First-principles data

Formula; Space group; System; Theory; Remark; E_form [eV]
ReSTe; I-4m2; neutral hydrogen in an interstitial position, 24-atom cell, chemical potentials of the pure elements; MS2; doubtful: it includes the strain energy of another functional's geometry; 1.40
MoNbTaSi6; P2; neutral silicon vacancy defect (next to 1 Mo, 1 Nb, 9 Si and 3 Ta), 36-atom cell, chemical potentials of the pure elements; DFT-PBE; -; 2.03
ordered Ge0.25Si0.75O2; C2; neutral silicon vacancy defect (site 2 of 2), 24-atom cell, chemical potentials of the pure elements; SevenNet-l3i5 (machine-learned potential); -; 15.76
TaWAs4; Cm; neutral As vacancy (next to 3 As, 2 Ta and 3 W), 36-atom cell, from the pure elements; DFT (LDA); doubtful: it includes the strain energy of another functional's geometry; 2.54
ordered W0.5Mo0.5Al5; P312; neutral aluminum vacancy defect (site 3 of 5), 48-atom cell, chemical potentials of the pure elements; SevenNet-0 (machine-learned potential); -; 0.88
wurtzite AlAs; -; neutral antisite aluminum on the arsenic sublattice, 72-atom cell, Al-rich growth conditions; AM05; doubtful: it includes the strain energy of another functional's geometry; 2.96
PtTaSe4; P-3m1; neutral tantalum self-interstitial, 24-atom cell, chemical potentials of the pure elements; rev-vdW-DF2; -; 0.25
TaSiC2; P6_3mc; neutral antisite silicon on the carbon sublattice (4-fold site), 32-atom cell, chemical potentials of the pure elements; DFT-PBE; doubtful: it includes the strain energy of another functional's geometry; 3.16
SnSi5C6; P3m1; neutral silicon vacancy defect (site 5 of 5), 36-atom cell, chemical potentials of the pure elements; MACE-MPA-0 (machine-learned potential); -; 5.83
GeSi4C; P3m1; neutral antisite silicon on the carbon sublattice, 24-atom cell, chemical potentials of the pure elements; PET-OMat-S (machine-learned potential); -; -1.50
LaY2LuO6; Pm; neutral O vacancy (next to 2 La and 2 Y), 30-atom cell, from the pure elements; r2SCAN+rVV10; doubtful: it includes the strain energy of another functional's geometry; 7.05
W4TaY; F-43m; neutral yttrium vacancy defect, 24-atom cell, chemical potentials of the pure elements; DFT-PBE; doubtful: it includes the strain energy of another functional's geometry; 5.00
AlGaIn2N4; Pm; neutral nitrogen vacancy defect (next to 1 Ga and 3 In), 32-atom cell, chemical potentials of the pure elements; PET-OMat-S (machine-learned potential); -; 1.13
Ga3PAs2; P3m1; neutral antisite phosphorus on the gallium sublattice (site 3 of 6), 36-atom cell, chemical potentials of the pure elements; PET-OMat-S (machine-learned potential); -; 2.34
rock-salt BaS; Fm-3m; neutral Ba vacancy, 32-atom cell, S-rich; MS2; doubtful: it includes the strain energy of another functional's geometry; 3.00
Al5Ga2As5Sb2; R3m; neutral antisite antimony on the aluminum sublattice (site 3 of 5), 42-atom cell, chemical potentials of the pure elements; DFT-PBEsol; -; 2.32
Cd2PI; P3m1; neutral Cd vacancy (4-fold site), 36-atom cell, from the pure elements; DFT (LDA); doubtful: it includes the strain energy of another functional's geometry; 1.08
Zr2GeSiO8; I-4; neutral oxygen vacancy defect (next to 1 Si), 24-atom cell, chemical potentials of the pure elements; RPBE; doubtful: it includes the strain energy of another functional's geometry; 5.16
ordered ZnS0.5Se0.5; R3m; neutral antisite sulfur on the selenium sublattice, 28-atom cell, chemical potentials of the pure elements; DFT-PBEsol; -; -0.33
In3P2Sb; P2; neutral phosphorus vacancy defect (site 2 of 3), 24-atom cell, chemical potentials of the pure elements; DFT-PBE; -; 1.91
In3N2As; P63mc; neutral As-on-In antisite (next to 4 N), 36-atom cell, from the pure elements; DFT (LDA); doubtful: it includes the strain energy of another functional's geometry; 2.15
BaHfS3; Pm-3m; neutral Hf-on-Ba antisite, 40-atom cell, from the pure elements; rev-vdW-DF2; doubtful: it includes the strain energy of another functional's geometry; 7.27
WTaS3Te; P3m1; neutral antisite tellurium on the tungsten sublattice, 24-atom cell, chemical potentials of the pure elements; rev-vdW-DF2; -; 4.10
Al6ThLu; P-6m2; neutral helium in an interstitial position, 24-atom cell, chemical potentials of the pure elements; PET-MAD-S 1.6 (machine-learned potential); -; 2.72